Computed values

[transition-state theory on optB88-vdW//r2SCAN+rVV10] bare W(110) slab, tris(methylcyclopentadienyl)yttrium adsorbed on a full inhibitor layer of aniline (bound by aniline → C6H6N* + ½ H2; 2.7 per nm²), cell footprint 1.48 nm² (remark: not checked against measurements; with estimated vibrations): Arrhenius activation energy E_a,des for desorption of the intact molecule, T = 250 °C = 1.12 eV, log10(k_des/s⁻¹) for molecular desorption at 150 °C = 4.9, log10(k_des/s⁻¹) for molecular desorption at 250 °C = 7.5, log10(k_des/s⁻¹) for molecular desorption at 350 °C = 9.2
[transition-state theory on optB88-vdW//r2SCAN+rVV10] bare Ru(0001) slab, (cyclopentadienyl)tris(dimethylamido)hafnium adsorbed on a full inhibitor layer of benzenethiol (bound by PhSH → C6H5S* + ½ H2; 1.9 per nm²), cell footprint 1.57 nm² (remark: not checked against measurements; with estimated vibrations): Arrhenius activation energy E_a,des for desorption of the intact molecule, T = 250 °C = 0.92 eV, log10(k_des/s⁻¹) for molecular desorption at 150 °C = 8.2, log10(k_des/s⁻¹) for molecular desorption at 250 °C = 10.3, log10(k_des/s⁻¹) for molecular desorption at 350 °C = 11.7
[transition-state theory on optB88-vdW//r2SCAN+rVV10] amorphous SiO2 surface bearing 4.1 OH groups per nm², dicarbonyl(methylcyclopentadienyl)(nitrosyl)molybdenum adsorbed on a full inhibitor layer of acetic acid (bound by AcOH + OH* → C2H3O2* + H2O; 3.4 per nm²), less one molecule per cell,, cell footprint 1.45 nm² (remark: not checked against measurements; one patch of a glass that a learned potential made; the slab has a lower form; with estimated vibrations): Arrhenius activation energy E_a,des for desorption of the intact molecule, T = 250 °C = 0.83 eV, log10(k_des/s⁻¹) for molecular desorption at 150 °C = 8.0, log10(k_des/s⁻¹) for molecular desorption at 250 °C = 9.9, log10(k_des/s⁻¹) for molecular desorption at 350 °C = 11.1
[transition-state theory on HSE06-D3(BJ)//r2SCAN+rVV10] a-MoO3 with 4.1 OH/nm² (Mo native oxide model), MoCl5 adsorbed on a full inhibitor layer of (dimethylamino)trimethylsilane (bound by SiMe3(NMe2) + H* → SiC3H9* + C2H7N; 2.7 per nm²), less one molecule per cell,, cell footprint 1.46 nm² (remark: not checked against measurements; one patch of a glass that a learned potential made; with estimated vibrations): Arrhenius activation energy E_a,des for desorption of the intact molecule, T = 400 °C = 1.11 eV, log10(k_des/s⁻¹) for molecular desorption at 250 °C = 6.6, log10(k_des/s⁻¹) for molecular desorption at 400 °C = 9.0, log10(k_des/s⁻¹) for molecular desorption at 550 °C = 10.5
[transition-state theory on r2SCAN+rVV10] bare amorphous HfO2 substrate, Mo(CO)6 adsorbed, cell footprint 1.19 nm² (remark: one patch of a glass that a learned potential made): Arrhenius activation energy E_a,des for desorption of the intact molecule, T = 250 °C = 1.07 eV, log10(A_des / s⁻¹) for molecular desorption at 250 °C = 17.6, log10(k_des/s⁻¹) for molecular desorption at 150 °C = 4.9, log10(k_des/s⁻¹) for molecular desorption at 250 °C = 7.3, log10(k_des/s⁻¹) for molecular desorption at 350 °C = 9.0, log10(k_des/s⁻¹) for molecular desorption at 450 °C = 10.1
[transition-state theory on rev-vdW-DF2//r2SCAN+rVV10] bare Cu(111) slab, bis(2,4-dimethylpentadienyl)ruthenium adsorbed, cell footprint 1.48 nm² (remark: this method missed its lab check on desorption): Arrhenius activation energy E_a,des for desorption of the intact molecule, T = 250 °C = 0.78 eV, log10(k_des/s⁻¹) for molecular desorption at 150 °C = 7.8, log10(k_des/s⁻¹) for molecular desorption at 250 °C = 9.6, log10(k_des/s⁻¹) for molecular desorption at 350 °C = 10.8, log10(k_des/s⁻¹) for molecular desorption at 450 °C = 11.7
[transition-state theory on optB88-vdW//r2SCAN+rVV10] bare TiN(100) surface, RuO4 adsorbed on a full inhibitor layer of 1-hexyne (bound by BuCCH → C6H9* + ½ H2; 5.6 per nm²), cell footprint 1.78 nm² (remark: not checked against measurements; it binds more strongly between the inhibitors; its electronic state is in doubt; the adsorbed precursor is ionized, so this holds only at about one per cell; with estimated vibrations): Arrhenius activation energy E_a,des for desorption of the intact molecule, T = 250 °C = 0.73 eV, log10(k_des/s⁻¹) for molecular desorption at 150 °C = 6.7, log10(k_des/s⁻¹) for molecular desorption at 250 °C = 8.3, log10(k_des/s⁻¹) for molecular desorption at 350 °C = 9.5
[transition-state theory on r2SCAN+rVV10] bare Mo(110) slab, dicarbonyl(cyclopentadienyl)cobalt adsorbed, cell footprint 1.12 nm² (remark: a structure isn't fully relaxed; the adsorbed molecule has a nearly broken bond): Arrhenius activation energy E_a,des for desorption of the intact molecule, T = 250 °C = 4.95 eV, log10(A_des / s⁻¹) for molecular desorption at 250 °C = 20.0, log10(k_des/s⁻¹) for molecular desorption at 150 °C = -39.1, log10(k_des/s⁻¹) for molecular desorption at 250 °C = -27.7, log10(k_des/s⁻¹) for molecular desorption at 350 °C = -20.1, log10(k_des/s⁻¹) for molecular desorption at 450 °C = -14.6
[transition-state theory on r2SCAN+rVV10] bare Pt(111) slab, bis(acetylacetonato)dicarbonylruthenium adsorbed, cell footprint 1.67 nm² (remark: the adsorbed molecule has a nearly broken bond): Arrhenius activation energy E_a,des for desorption of the intact molecule, T = 250 °C = 3.08 eV, log10(A_des / s⁻¹) for molecular desorption at 250 °C = 21.2, log10(k_des/s⁻¹) for molecular desorption at 150 °C = -15.5, log10(k_des/s⁻¹) for molecular desorption at 250 °C = -8.5, log10(k_des/s⁻¹) for molecular desorption at 350 °C = -3.7, log10(k_des/s⁻¹) for molecular desorption at 450 °C = -0.3
[transition-state theory on HSE06-D3(BJ)//r2SCAN+rVV10] AlN(0001), with NH2 on three in four of the top Al atoms and NH3 on the rest, carrying the product of RuCpEt(CO)2 → Ru(C5H5)Et(CO)* + CO, H2 adsorbed, cell footprint 1.00 nm² (remark: not checked against measurements; the polar slab has an unscreened field; the precursor's own reaction is doubtful): Arrhenius activation energy E_a,des for desorption of the intact molecule, T = 250 °C = 0.01 eV, log10(k_des/s⁻¹) for molecular desorption at 150 °C = 12.2, log10(k_des/s⁻¹) for molecular desorption at 250 °C = 12.2, log10(k_des/s⁻¹) for molecular desorption at 350 °C = 12.2, log10(k_des/s⁻¹) for molecular desorption at 450 °C = 12.2
[transition-state theory on r2SCAN+rVV10] amorphous Al2O3 surface bearing 7.2 OH groups per nm², trimethylindium adsorbed on a full inhibitor layer of (dimethylamino)trimethylsilane (bound by SiMe3(NMe2) + H* → SiC3H9* + C2H7N; 2.7 per nm²), cell footprint 1.11 nm² (remark: not checked against measurements; one patch of a glass that a learned potential made; the slab has a lower form; with estimated vibrations): Arrhenius activation energy E_a,des for desorption of the intact molecule, T = 250 °C = 0.59 eV, log10(A_des / s⁻¹) for molecular desorption at 250 °C = 16.3, log10(k_des/s⁻¹) for molecular desorption at 150 °C = 9.3, log10(k_des/s⁻¹) for molecular desorption at 250 °C = 10.7, log10(k_des/s⁻¹) for molecular desorption at 350 °C = 11.6